Computed values

* gaseous YH⁻, doublet, anion of: yttrium monohydride: ωB97X-D3(BJ) Hirshfeld charge of the yttrium atom -0.68 e, Hirshfeld charge of the hydrogen atom -0.32 e, Hirshfeld spin population on the Y atom 0.99, Hirshfeld spin population on the H atom 0.00
* α-TeO2 (P41212), P on Te's site: DFT (r2SCAN) Q_Bader(P), q = +1 3.88 e, Q_Bader(P), q = 0 3.87 e, Q_Bader(P), q = -1 3.86 e
* Zr4Al3 (P6/mmm), N interstitial (N_i): r2SCAN + defect scattering theory (remark: not checked against measurements) isotropic average of the dilute-limit defect resistivity per at.% 31.5 μΩ cm per at.%, Δρ0,a/c in the dilute limit 40.1 μΩ cm per at.%, residual resistivity increase per at.% of defects along [001], dilute limit 14.4 μΩ cm per at.%
* gas-phase dissociative electron attachment e⁻ + InMe(acac) → InMe + acac⁻, acac: acetylacetonato: ωB97M-V//ωB97X-D3(BJ) (remark: not checked against measurements) thermodynamic energy threshold E_thr at 0 K -0.34 eV